Bi2Sb4S4Te5 [#8], freestanding sheet, 1 layer
functional: r2SCAN+rVV10
CBM effective mass: 0.15 mₑ

La5PAs4 [Immm], (010) surface, 12.2 Å film
functional: DFT-r2SCAN
average nearest-neighbor distance: 3.021 angstrom
slab thickness between the outermost nuclei: 9.253 angstrom
shortest interatomic distance d_min: 2.957 angstrom

Pt2ZnGe2, (11-20) film, about 9 Å thick (on the ordered crystal's own axes), with Ag for the outermost Pt
functional: HISS
N(E) within ~0.2 eV of EF: 0.329 states/eV per atom

NiAgCu2 [#166], (11-20) slab, 7.9 Å film
functional: PET-OMat-S (machine-learned potential)
E_surf: 1.29 J m-2

MnFe3Ni [Fmm2]
functional: DFT-r2SCAN
N(E) within ~0.4 eV of EF: 0.864 states/eV per atom
spin polarisation in the vicinity of the Fermi level: -23.91 %
largest atomic spin magnetic moment: 3.089 Bohr magnetons

InGaSb2 [#6], germanium incorporated on the antimony sublattice (site 5 of 6), 1 in 12
functional: DFT-HSE06
remark: doubtful: it includes the strain energy of another functional's geometry
substitution energy E_sub: 0.88 eV

Hf3Nb3TiC7 [#8]
functional: optB86b-vdW
N(E) within ~0.4 eV of EF: 0.263 states/eV per atom

TiSnPt2Se8, iron incorporated on the platinum sublattice (site 1 of 2) in a sheet, 1 in 6
functional: DFT-r2SCAN
calculated largest eigenvalue gap in the neighborhood of the Fermi level: 0.573 eV
calculated energy gap between occupied and unoccupied states: 0.573 eV

CrB2 [#166]
functional: TM
N(E) within ~0.2 eV of EF: 0.402 states/eV per atom

MnRuFeAl [#160], neutral manganese vacancy, 32-atom cell
functional: DFT-PBEsol
remark: doubtful: the average over energy may be far from the value at the Fermi level itself, and can even change the other way
N(E) within ~0.4 eV of EF: 0.850 states/eV per atom

Hf5Ga2N3 [#166], neutral gallium-on-nitrogen antisite (site 1 of 2), 40-atom cell, from the pure elements
functional: r2SCAN+SOC
remark: doubtful: it includes the strain energy of another functional's geometry
ΔEf: 6.53 eV

PtNi3Ge2 [#99], gallium incorporated on the germanium sublattice (next to 5 Ni and 4 Pt), 12.5% Ga
functional: DFT-PBEsol
N(E) within ~0.4 eV of EF: 0.279 states/eV per atom